Computed values

crystal	space group	case	functional	quantum efficiency η at λ = 405 nm [%]	bandwidth-efficiency product [GHz]
Zn2AlO2N	Pca21	wavelength: 405, thickness: 400, diameter: 20, bias: 0.8, gap: HSE06, bands: semilocal	a photodiode's simulation (drift-diffusion, with HSE06's gap and AMSET on r2SCAN's bands)	0.00	0.00